DFT results

Al$_3$InSb$_4$ in No. 121 was studied in GLLB-SC, where its calculated electronic band gap equals 1.67 eV.
Hg$_7$STe$_6$ in No. 166 was studied in DFT-r2SCAN (remark: doubtful), where its electronic DOS in a window of about ±0.4 eV centered on the Fermi energy equals 0.457 states/eV per atom.